1. amorphous InGaZnO4, O atom (bonded to 1 In, 2 Ga and 1 Zn; 2.64 Å from the defect) at an O vacancy holding two H (charge 0; as two H on metals; the missing O was bonded to 1 In, 1 Ga and 1 Zn; nearest metals Ga at 1.9 Å, Zn at 2.3 Å, In at 2.5 Å, Ga at 2.8 Å and Ga at 3.1 Å): r2SCAN (remark: not checked against measurements; a learned potential made the glass; includes a lasting rearrangement of the glass; with the core hole its sign may differ) initial-state O 1s core-level binding energy shift relative to the O average in the defect-free film 0.39 eV, O 1s binding energy shift without final-state effects, relative to the same atom in the absence of the defect 0.17 eV